DFT results

Calculations on Nb substituting for Sc in CaScTiPt2 in I-4m2 (1 in 5) with AM05 yield a D(E) averaged from about 0.4 eV below to about 0.4 eV above EF of 0.738 states/eV per atom.